Computed values

At the SevenNet-l3i5 (machine-learned potential) level, ordered Mg0.25Cd0.75S0.5Se0.5 in R3m shows a lowest optical phonon at the zone centre (negative if imaginary) of 30.57 cm⁻¹.

According to DFT-LDA, ordered Cd0.75Zn0.25Se0.5Te0.5 in R3m has a lowest optical phonon at the zone centre (negative if imaginary) of 22.92 cm⁻¹.

At the SevenNet-0 (machine-learned potential) level, Cr3Au in Cmmm (remark: not the ground state) shows a lowest optical phonon at the zone centre (negative if imaginary) of 60.17 cm⁻¹.

According to MACE-MPA-0 (machine-learned potential), Hf2ZrNbO8 in P-42m has a lowest optical phonon at the zone centre (negative if imaginary) of 98.15 cm⁻¹.